Calculated properties

Formula, Space group, Case, Theory, Remark, Result
layered hexagonal (held flat) Zn0.67Mg0.33O with Sc on 8.33% of the cation sites and compensating vacancies on 4.17% of the cation sites, -, "stress-free, one quasi-random Zn26Mg16Sc4O48 cell", HSE06 on r2SCAN+rVV10 geometries, not checked against measurements, relative energy (wurtzite phase = 0) 8.9 meV per formula unit
Mo3Si, Pm-3n, Ni_Mo center, RPBE on r2SCAN geometries, not checked against measurements, "defect formation energy of dissolved Ni, chemical potentials fixed by bulk Ni and bulk Mo 1.15 eV"
amorphous Ga-Zn mixed oxide with a molar Ga-to-Zn ratio of 1:5, -, "Ga atom (bonded to 4 O; 3.69 Å from the defect) at an O vacancy (charge 0; the missing O was bonded to 4 Zn; nearest metals Zn at 1.5 Å, Zn at 1.8 Å, Zn at 1.9 Å, Zn at 2.5 Å and Zn at 3.3 Å)", LAK on r2SCAN geometries, such values missed their lab check; a learned potential made the glass, ⁷¹Ga NMR quadrupolar coupling parameter C_Q 12.5 MHz
HfF4(100), -, "ligand transfer F* + Sn(acac)2 → acac* + SnF(acac), which hands acac to a top Hf atom (originally bonded to 6 F), 1.52 nm² cell", ωB97M-V//r2SCAN+rVV10, r2SCAN+rVV10 missed its lab check on barriers; a lower path may exist; no saddle was found, reaction barrier with respect to the adsorbed reactant 0.70 eV
yttrium- and phosphorus-doped TiO2 anatase (1 Y and 1 P in place of titanium in 16 formula units), -, "cell relaxed to zero stress, most favorable configuration found, in space group Pm", r2SCAN+rVV10, not checked against measurements, average bond length dav of Ti 1.936 Å; minimum bond length around Ti 1.780 Å; effective coordination number (ECN) of titanium 5.6; largest deviation of Ti from its ideal lattice site 0.21 Å; average bond length dav of Y 2.196 Å; minimum bond length around Y 2.123 Å
amorphous Ga-Zn mixed oxide with a molar Ga-to-Zn ratio of 1:1, -, "O atom (bonded to 2 Ga and 2 Zn; 3.16 Å from the defect) at an O vacancy holding two H (charge +2; as one H on metal and a hydroxyl; the missing O was bonded to 2 Ga and 1 Zn; nearest metals Ga at 1.5 Å, Zn at 2.4 Å, Ga at 2.5 Å, Zn at 3.1 Å and Zn at 3.3 Å)", LAK on r2SCAN geometries, such values missed their lab check; a learned potential made the glass, ¹⁷O QCC (C_Q) -2.65 MHz
ferroelectric orthorhombic HfO2, -, "H_i-Y_Hf pair, charge +1, spin 1/2, about C1 symmetry, nucleus: Hf with 7 O at 2.05 to 2.22 Å, 2.15 Å from the atom with the most spin", HSE06, the electron may be partly the host's own; the isotropic part lacks core polarization, ¹⁷⁷Hf isotropic hyperfine parameter a_iso -21.5 MHz; ¹⁷⁷Hf anisotropic hyperfine parameter b (A∥ = a + 2b) 0.72 MHz
MgO, -, "Tc_Mg center, net spin moment: 2 μB for charge +1, 1 μB for charge 0", DD-r2SCAN, "the carrier changes its orbital on the way; from an extrapolated curve; such barriers missed their lab check, and real ones can be far lower", "classical e⁻ capture barrier (CCD curve crossing, q_initial = +1) 0.88 eV"
zinc-blende Si0.5Ge0.5, -, "Ni_Si center, an ordered alloy, charge +1, spin 1/2, about C3v symmetry, nucleus: Si with 4 Ge at 2.40 Å, 7.86 Å from the atom with the most spin, mean of 3 alike", HSE06, sensitive to the k-mesh, spin-up minus spin-down electron count in the atom's Voronoi cell 0.006 electrons; p-projected spin magnetization within the atom's PAW sphere 0.003 electrons
wurtzite ZnO with In replacing Zn at the 180° domain wall on (21-30), -, "an IDB* broken by a kink at every 2.5 cells, which steps forward by shifting these kinks along, carrying one defect of charge +1 on every 89 Å² of wall", r2SCAN on r2SCAN+rVV10 geometries, "not checked against measurements; uncorrected for its images' field, which can attract the wall", "barrier to the wall stepping through the defect in the more favourable direction 0.239 eV; energy barrier for the domain wall to step through the defect in the harder direction 0.240 eV; overall energy barrier for the domain wall to pass the defect, easier direction 0.515 eV; overall activation energy for the domain wall to cross the defect, harder direction 0.527 eV"
step in which adsorbed BH3 and adsorbed Cl react to give adsorbed BH2 and adsorbed HCl on W(110), -, -, optB88-vdW//rev-vdW-DF2, the same calculation in rev-vdW-DF2 missed its lab check, activation energy relative to the separately adsorbed reactants 2.31 eV
m-HfO2 (P21/c) with 1.56% Se on the anion sublattice, -, "Hf32O63Se supercell, zero stress", r2SCAN+rVV10, not checked against measurements, Hill-averaged bulk modulus 188 GPa; Hill-averaged shear modulus 104 GPa
4H-SiC, -, "complex formed by vanadium incorporated on the Si sublattice and a C-on-Si antisite, 4H polytype, charge state +1, point group Cs", HSE06 at r2SCAN's lattice, "the defect has a further local mode, which wasn't calculated", "interatomic distance d_C–C from the defect C, averaged over 4 adjacent C atoms 1.658 Å"
monoclinic (P21/c) ZrO2 where Y occupies 3.12% of the cation sites and Cl occupies 1.56% of the anion sites, -, "cell and ions relaxed to zero stress, single Zr31YO63Cl SQS cell", r²SCAN, not checked against measurements, energy relative to the polar orthorhombic Pca2_1 phase -52.1 meV per formula unit
"amorphous mixed oxide of indium, gallium and zinc in the atomic proportions 1:2:1", -, "O atom (bonded to 1 In and 2 Ga; 3.97 Å from the defect) at an O vacancy with one H 3.9 Å away (charge -1; as H on metal; the missing O was bonded to 1 In and 2 Ga; the metals nearest to the vacant site are In at 1.4 Å, Ga at 1.7 Å, Zn at 2.2 Å, Ga at 2.8 Å and Zn at 3.6 Å)", LAK on r2SCAN geometries, "such values missed their lab check; a learned potential made the glass; metals trap two of the electrons, and in HSE06 such forms are almost never as stable as charge +1", ¹⁷O QCC (C_Q) 4.38 MHz
tetragonal GeO2, -, "Zn_Ge center, charge +1, spin 3/2, about C2h symmetry, nucleus: O with 2 Ge at 1.93 to 1.95 Å and 1 Zn at 2.06 Å, with the most spin, mean of 2 alike", DD-PBE0 on HSE06 geometries, -, ¹⁷O A_iso -17.0 MHz; anisotropic ¹⁷O hyperfine coupling constant b (A∥ = a + 2b) -41.7 MHz; ¹⁷O quadrupolar coupling constant CQ -12.0 MHz; spin-up minus spin-down electron count in the atom's Voronoi cell 0.821 electrons
wurtzite BeO, P63mc, "As on O's site, neutral, 1 unpaired electron, 1e20 defects/cm³, 300 K, relaxation-time approximation", HSE06 (partly with r2SCAN force constants) + T-matrix and Boltzmann transport, "the same calculation in r2SCAN missed its lab check; leaves out scattering by the defect's spin or reorientation; from a small supercell, whose images affect the defect strongly", frequency below which phonons contribute 50% of κL 10 THz; phonon mean-free-path threshold below which 50% of heat conduction occurs 30 nm
GaN, -, "N_Ga center, charge -2, spin 1, about C1 symmetry, nucleus: Ga with 4 N at 1.91 to 1.95 Å, 4.51 Å from the atom with the most spin", PBEsol on HSE06 geometries, the state is in doubt; the ground state is unsure, ⁶⁹Ga nuclear quadrupole coupling eQV_zz/h 8.08 MHz; spin-up minus spin-down electron count in the atom's Voronoi cell 0.004 electrons
"a single Rh adatom at an A step (with a square microfacet), with Zn in every second site of its edge, of Rh(111)", -, -, transition-state theory on r2SCAN+rVV10 with PBEsol's prefactor, "this method missed its lab check on barriers; the slab's magnetism may be an artefact; the added element's arrangement is assumed; the prefactor is assumed, and may be tenfold off", push-out rate per path for descending the step at 25 °C 4.8e+09 s⁻¹; push-out rate per path for descending the step at 100 °C 1.9e+10 s⁻¹; push-out rate per path for descending the step at 250 °C 9.6e+10 s⁻¹; push-out rate per path for descending the step at 400 °C 2.3e+11 s⁻¹
bare Mo(110), -, "band of the rock of CH3 bonded to N (the 2nd highest in wavenumber of 4 such; one mode per cell) at the reacting site before the step NMe2* + H* → HNMe2 (earlier: HNMe2 dissociates at a bond to H), 1.1 nm² cell", rev-vdW-DF2, such values missed their lab check in r2SCAN+rVV10, harmonic vibrational wavenumber ν̃ 1090 cm^-1
gaseous C6F6, -, name: hexafluorobenzene, G0W0@ωB97X-D3(BJ)//ωB97X-D3(BJ), -, "EB of occupied level 1 (numbered from the HOMO, degenerate levels grouped) 10.1 eV; EB of occupied level 2 (numbered from the HOMO, degenerate levels grouped) 13.2 eV; EB of occupied level 3 (numbered from the HOMO, degenerate levels grouped) 14.3 eV; EB of occupied level 4 (numbered from the HOMO, degenerate levels grouped) 15.2 eV; EB of occupied level 5 (numbered from the HOMO, degenerate levels grouped) 16.4 eV; EB of occupied level 6 (numbered from the HOMO, degenerate levels grouped) 17.0 eV"
amorphous Al2O3 surface bearing 7.2 OH groups per nm², -, "reaction O-H* + AlMe3 → O-AlMe2* + CH4 (first ligand exchange), in-plane supercell area 1.11 nm²", transition-state theory on r2SCAN+rVV10, this method missed its lab check on barriers; one patch of a glass that a learned potential made, "log10[k(100 °C)/s⁻¹], starting from the adsorbed state 9.3; log10[k(200 °C)/s⁻¹], starting from the adsorbed state 10.0; log10[k(300 °C)/s⁻¹], starting from the adsorbed state 10.5; log10[k(400 °C)/s⁻¹], starting from the adsorbed state 10.8"
gaseous IrH(CH2CHCH2)(OH)(CO)3, -, -, ωB97X-D3(BJ), -, dipole moment μ 2.22 D
"amorphous mixed oxide of indium, gallium and zinc in the atomic proportions 5:1:6", -, "Zn atom (bonded to 4 O; 3.37 Å from the defect) at interstitial H (charge -1; as a hydroxyl; nearest metals Zn at 2.6 Å, In at 2.7 Å, Ga at 2.8 Å, Zn at 2.8 Å and In at 2.8 Å)", r²SCAN, "not checked against measurements; a learned potential made the glass; it may ionize in a larger cell; metals trap two of the electrons, and in HSE06 such forms are almost never as stable as charge +1; without the cell's charged background, about 0.2 eV higher per unit of positive charge; with the core hole its sign may differ", initial-state chemical shift of the Zn 1s binding energy from its mean in the defect-free film -0.16 eV; initial-state ΔBE(Zn 1s) vs. the same atom without the defect 0.05 eV